Computed values

When Ni3Pd [Fmmm, #69] is calculated with r²SCAN+rVV10, the calculated band gap is 0.00 eV.
We ran HSE06 on Hf4InGa [C2/m] (on the lattice of Ti4InGa) and found that its density of states within about 0.2 eV of the Fermi level is 0.346 states/eV per atom.
When AsIn2N [P3m1, #156] is calculated with r2SCAN (remark: doubtful), the resistivity from phonons at 300 K (in the basal plane) is 52.86 μΩ cm, the resistivity from phonons at 300 K (along c) is 87.56 μΩ cm, the electron-phonon coupling constant λ is 0.264 and the electrons' mean free path at 300 K is 11.02 nm.
When BiCaPd [F-43m, #216] is calculated with rSCAN (remark: doubtful: it includes the strain energy of another functional's geometry), the formation energy is -0.78 eV/atom.
We ran r2SCAN on InO [I4/mmm, #139] (remark: without LO-TO splitting) and found that its highest zone-center phonon frequency is 529 cm-1.
We ran HISS on Ge2NbTaZr2 [Immm, #71] and found that its bulk modulus is 168 GPa.
When Co2GeSi2 [P-3m1, #164] is calculated with r2SCAN, the phonon-limited resistivity at 300 K is 36.6 μΩ cm.
When AlLaPd2 [R-3m, #166] is calculated with PET-OMat-S (machine-learned potential), the bulk modulus is 81 GPa.
We ran HISS on Ni3W [Pm-3m, #221] and found that its volume is 11.6 Å³/atom.
When wurtz-stannite Cu2MgSe4Si (+4.5% [010]/[100] shear strain) is calculated with r2SCAN (remark: without LO-TO splitting), the highest zone-center phonon frequency is 414 cm-1.
When C4Nb2TiW [P3m1, #156] is calculated with HSE06, the density of states within about 0.2 eV of the Fermi level is 0.363 states/eV per atom.
We ran Stillinger-Weber (force field) on Hg2Se3TeZn2 [Cm, #8] (+2.4% (001) biaxial strain) and found that its energy relative to the unstrained cell is 7.978 meV/atom and its mean in-plane stress, positive in tension is 1.963 GPa.
We ran HSE06 on Co2FeSb [I4/mmm, #139] (remark: doubtful: it relaxed to a cell whose proportions differ from the given one's by over 8%) and found that its volume is 13.7 Å³/atom.
We ran optB88-vdW on Mg4HgS2Se3 [R3m] (+2.4% shear strain between [11-20] and [0001]) and found that its calculated band gap is 0.79 eV.
When Mg6S5Te [Cm, #8] is calculated with rVV10, the calculated smallest direct gap is 2.161 eV.
We ran HSE06 on Nb2Pt3 [Immm, #71] and found that its bulk modulus is 259 GPa.